First-principles data

1. GaN(10-10), with one F on each top Ga and one H on each top N, after adsorbing 1.0 HF per nm², reaction HF(g) → HF(surface, split or whole), 0.99 nm² cell: r2SCAN+rVV10 (remark: not checked against measurements) mean differential reaction energy over the range from zero to this coverage -0.62 eV